DFT results

PET-OMat-S (machine-learned potential) gives NbCoP in P-62m a bulk elastic modulus of 207 GPa.
r2SCAN gives cubic GaAgMgCa in F-43m a N(E) within ~0.2 eV of E_F of 0.445 states/eV per atom and a mean Fermi speed of 7.598 10⁵ m/s.
HSE06 gives a sheet of FeNiSe4 in C2/m (1 layer) a calculated band gap of 0.0 eV.
LDA+U gives a 2D slab of trigonal Pd2FeO6 in P-31m (2 layers thick) an E_vac − E_F of 7.5 eV.